Computed values

Within r²SCAN, the B2 Fe4 Mn1 Si1 (110) surface [I4/mcm] is found to have a surface energy of 2.44 J/m².
Within r2SCAN+U+rVV10, the Cr1 O6 Zr2 (110) surface [P-1] is found to have a surface energy of 1.23 J/m².
the Cu1 Fe8 Ga7 O48 Te8 (10-10) surface [P312] was studied in r²SCAN, where its surface energy equals 1.16 J/m².
Within r²SCAN, the FeSi-type manganese silicide (111) surface is found to have a surface energy of 2.07 J/m².